Simulation summary

PET-OMat-S (machine-learned potential) gives MgCdSn$_{2}$P$_{4}$ in I-4, tetragonal a shear modulus (Hill average) of 29.17 GPa, a Young's modulus (Hill average) of 74.45 GPa, an elastic constant C11 of 81.29 GPa, an elastic constant C12 of 42.29 GPa, an elastic constant C13 of 43.36 GPa and an elastic constant C33 of 77.94 GPa. SCAN+rVV10 gives Sn2SeS3 in R-3m (-1.2% biaxial strain in the (0001) plane) a computed smallest direct gap of 0.998 eV. HSE06 predicts that Co$_{2}$ZrGe$_{2}$ in I4/mmm, tetragonal (+1.6% equibiaxial strain in (110), other strain components zero) has a density of states within about 0.2 eV of the Fermi level of 0.340 states/eV per atom, an energy relative to the unstrained cell of 9.764 meV/atom and a mean in-plane stress, positive in tension of 6.536 GPa. r²SCAN predicts that KMg$_{4}$Sb$_{3}$ in R-3m, rhombohedral ((0001) in-plane biaxial strain of +2%) has a volume of 31.4 Å³ per atom. r²SCAN gives Pb$_{3}$Be$_{2}$S$_{5}$ in R-3m, rhombohedral a density of states within about 0.2 eV of the Fermi level of 0.067 states/eV per atom. PET-OMAD-S (machine-learned potential) gives RbScTe$_{2}$ in P6$_{3}$/mmc, hexagonal ((0001) in-plane biaxial strain of +1.6%) a volume of 33.4 Å³ per atom. CAM-B3LYP gives F in P6$_{3}$/m, hexagonal (under 1 GPa) a computed smallest direct gap of 10.24 eV. PET-OMat-S (machine-learned potential) gives Nb3Co2Al3 in P-62m a formation energy of -0.27 eV per atom.